compound	symmetry	theory	remark	mixing energy relative to Mg3La and Ag3La in the Fm-3m structure [meV atom⁻¹]
cubic LaAgMg2	No. 225	LDA	doubtful: it includes the strain energy of another functional's geometry	19.55
MgAg2La	Fm-3m	r2SCAN	doubtful: the cell and its end members may not have kept one structure	-98.97